DFT results

Compound & Space group & Case & Method & Calculated E_LUMO − E_HOMO [eV] \\
\hline
SnRu₂Zr & P4/mmm & - & BEEF-vdW & 0.000 \\
BaGa4O7 & Pmn21 & Pb substituting for Ga (site 2 of 2), 1 in 16 & GW (G0W0 from r2SCAN) & 2.205 \\